Computed values

F-terminated bixbyite In<sub>2</sub>O<sub>3</sub>(111) (3.4 F nm⁻²), reaction In(OiPr)2* + F* → In vacancy + InF(OiPr)2(g) at a top In atom (originally bonded to 3 O and 3 F), surface area of 1.78 nm² per cell
functional: ωB97M-V//r2SCAN+rVV10
remark: not checked against measurements
energy to desorb the etch product: 7.46 eV

HfF4(-111), reaction Hf(acac)2* + 2 F* → Hf vacancy + HfF2(acac)2(g) at a top Hf atom (originally bonded to 6 F), 1.78 nm² cell
functional: RPBE//r2SCAN+rVV10
remark: not checked against measurements
energy to desorb the etch product: 0.69 eV

SnF<sub>4</sub>(001) facet, reaction Sn(CH3COO)3* + F* → Sn vacancy + SnF(CH3COO)3(g) at a top Sn atom (originally bonded to 6 F), surface area of 1.65 nm² per cell
functional: RPBE//r2SCAN+rVV10
remark: not checked against measurements
energy to desorb the etch product: 0.67 eV

α-AlF<sub>3</sub>(11-20) slab, reaction Al(HCOO)* + 2 F* → Al vacancy + AlF2(HCOO)(g) at a top Al atom (originally bonded to 5 F), surface area of 1.39 nm² per cell
functional: rev-vdW-DF2//r2SCAN+rVV10
remark: not checked against measurements
energy to desorb the etch product: 4.03 eV

HfF<sub>4</sub> (amorphous), reaction Hf(NMe2)4* → Hf vacancy + Hf(NMe2)4(g) at a top Hf atom (originally bonded to 6 F), surface area of 1.39 nm² per cell
functional: ωB97M-V//r2SCAN+rVV10
remark: not checked against measurements; a state may be metastable; one site of one small amorphous model
energy to desorb the etch product: 2.61 eV

fluorinated β-Ga<sub>2</sub>O<sub>3</sub>(010) with 11.6 F/nm², reaction Ga(CF3COO)2* + F* → Ga vacancy + GaF(CF3COO)2(g) at a top Ga atom (originally bonded to 3 F and 2 O), surface area of 1.37 nm² per cell
functional: rev-vdW-DF2//r2SCAN+rVV10
remark: not checked against measurements; the surface is metastable, as it has a lower form
energy to desorb the etch product: 4.76 eV

AgCl(100) facet, reaction Ag(py)* + Cl* → Ag vacancy + AgCl(py)(g) (py = pyridine) at a top Ag atom (originally bonded to 4 Cl), surface area of 1.81 nm² per cell
functional: rev-vdW-DF2//r2SCAN+rVV10
remark: not checked against measurements; the whole slab distorted, so it may not be the real surface
energy to desorb the etch product: 1.69 eV

surface-fluorinated monoclinic ZrO<sub>2</sub>(-111) (F coverage: 18.0 atoms/nm²), reaction Zr(hfac)2* + 2 F* → Zr vacancy + ZrF2(hfac)2(g) at a top Zr atom (originally bonded to 6 F; already out on the surface, 6.4 Å from its lattice site), 1.33 nm² supercell with the surface rebuilt
functional: HSE06-D3(BJ)//r2SCAN+rVV10
remark: not checked against measurements; crowded by its periodic images; the last uptake includes an O atom's return to its site; the surface has many rebuilt forms, and lower ones may exist; the surface is metastable, as it has a lower form
energy to desorb the etch product: 3.30 eV

ZnF<sub>2</sub>(110) facet, reaction Zn(CH3COO)* + F* → Zn vacancy + ZnF(CH3COO)(g) at a top Zn atom (originally bonded to 5 F), surface area of 1.65 nm² per cell
functional: ωB97M-V//r2SCAN+rVV10
remark: not checked against measurements
energy to desorb the etch product: 4.36 eV

MnCl<sub>2</sub>(10-14) facet, reaction Mn(dmpe)* + 2 Cl* → Mn vacancy + MnCl2(dmpe)(g) (dmpe = 1,2-bis(dimethylphosphino)ethane) at a top Mn atom (originally bonded to 5 Cl), surface area of 1.58 nm² per cell
functional: RPBE//r2SCAN+rVV10
remark: not checked against measurements
energy to desorb the etch product: 0.45 eV

CuCl(110) facet, reaction Cu(dmae)* → Cu vacancy + Cu(dmae)(g) (dmae = 2-dimethylaminoethoxide) at a top Cu atom (originally bonded to 3 Cl), surface area of 1.60 nm² per cell
functional: HSE06-D3(BJ)//r2SCAN+rVV10
remark: not checked against measurements; the whole slab distorted, so it may not be the real surface
energy to desorb the etch product: 3.41 eV

pristine NiO(100) surface, reaction NiCl2(CO)* + 2 H* (on O) → Ni vacancy holding 2 H + NiCl2(CO)(g) at a top Ni atom (originally bonded to 5 O), surface area of 1.38 nm² per cell
functional: HSE06-D3(BJ)//r2SCAN+rVV10
remark: not checked against measurements; a state may be metastable; another spin state is close in energy
energy to desorb the etch product: 2.48 eV

sixfold-coordinated site on GaF<sub>3</sub>(01-12), reaction Ga(C2H5)* + 2 F* → Ga vacancy + GaF2(C2H5)(g) at a top Ga atom (originally bonded to 6 F), surface area of 2.01 nm² per cell
functional: HSE06-D3(BJ)//r2SCAN+rVV10
remark: not checked against measurements; a state may be metastable
energy to desorb the etch product: 3.91 eV

5-fold site on the CrF<sub>3</sub>(01-12) surface, reaction Cr(hfac)3* → Cr vacancy + Cr(hfac)3(g) at a top Cr atom (originally bonded to 5 F), surface area of 1.27 nm² per cell
functional: r2SCAN+rVV10
remark: not checked against measurements; a state may be metastable; crowded by its periodic images; includes a rearrangement of the surface
energy to desorb the etch product: 3.38 eV

CoCl2(10-14), reaction Co(N2H4)* + 2 Cl* → Co vacancy + CoCl2(N2H4)(g) at a top Co atom (originally bonded to 5 Cl), 1.49 nm² cell
functional: HSE06-D3(BJ)//r2SCAN+rVV10
remark: not checked against measurements
energy to desorb the etch product: 2.89 eV

surface-fluorinated α-Al<sub>2</sub>O<sub>3</sub>(0001), 10.2 F nm⁻², reaction Al(THF)* + 3 F* → Al vacancy + AlF3(THF)(g) at a top Al atom (originally bonded to 3 F and 3 O), 1.37 nm² supercell with the surface rebuilt
functional: RPBE//r2SCAN+rVV10
remark: not checked against measurements; the surface has many rebuilt forms, and lower ones may exist
energy to desorb the etch product: 2.74 eV

CdF<sub>2</sub>(111) facet, reaction Cd(TMEDA)* + 2 F* → Cd vacancy + CdF2(TMEDA)(g) (TMEDA = tetramethylethylenediamine) at a top Cd atom (originally bonded to 7 F), surface area of 1.50 nm² per cell
functional: r2SCAN+rVV10
remark: not checked against measurements
energy to desorb the etch product: 4.70 eV

fluorinated rutile SnO<sub>2</sub> (110) facet with 9.3 × 10¹⁴ F atoms/cm², reaction Sn(C2H5)4* → Sn vacancy + Sn(C2H5)4(g) at a top Sn atom (originally bonded to 5 O and 1 F), surface area of 1.29 nm² per cell
functional: RPBE//r2SCAN+rVV10
remark: not checked against measurements; a state may be metastable; sensitive to the slab's thickness
energy to desorb the etch product: -0.36 eV

FeCl<sub>2</sub>(10-14) facet, reaction Fe(CH3)2* → Fe vacancy + Fe(CH3)2(g) at a top Fe atom (originally bonded to 5 Cl), surface area of 1.50 nm² per cell
functional: HSE06-D3(BJ)//r2SCAN+rVV10
remark: not checked against measurements; another spin state is close in energy; includes a rearrangement of the surface; the vacancy's form may be peculiar to r2SCAN+rVV10
energy to desorb the etch product: 1.19 eV

LiF(100) facet, reaction Li(dmae)* → Li vacancy + Li(dmae)(g) (dmae = 2-dimethylaminoethoxide) at a top Li atom (originally bonded to 5 F), surface area of 1.18 nm² per cell
functional: ωB97M-V//r2SCAN+rVV10
remark: not checked against measurements
energy to desorb the etch product: 3.79 eV

SrF<sub>2</sub>(111) facet, reaction Sr(HCOO)* + F* → Sr vacancy + SrF(HCOO)(g) at a top Sr atom (originally bonded to 7 F), surface area of 1.29 nm² per cell
functional: HSE06-D3(BJ)//r2SCAN+rVV10
remark: not checked against measurements
energy to desorb the etch product: 6.12 eV

HfOF<sub>2</sub> (amorphous), reaction HfI4* → Hf vacancy + HfI4(g) at a top Hf atom (originally bonded to 6 F), surface area of 1.39 nm² per cell
functional: HSE06-D3(BJ)//r2SCAN+rVV10
remark: not checked against measurements; a state may be metastable; one site of one small amorphous model
energy to desorb the etch product: 2.12 eV

5-fold site on the FeF<sub>3</sub>(01-12) surface, reaction Fe(CH3)3* → Fe vacancy + Fe(CH3)3(g) at a top Fe atom (originally bonded to 5 F), surface area of 1.33 nm² per cell
functional: HSE06-D3(BJ)//r2SCAN+rVV10
remark: not checked against measurements; a state may be metastable; its electronic state is in doubt
energy to desorb the etch product: 2.92 eV

NiCl<sub>2</sub>(10-14) with a single NiCl<sub>2</sub> unit added, reaction NiI* + Cl* → NiClI(g) at the added Ni atom (originally bonded to 4 Cl), surface area of 1.44 nm² per cell
functional: r2SCAN+rVV10
remark: not checked against measurements
energy to desorb the etch product: 1.54 eV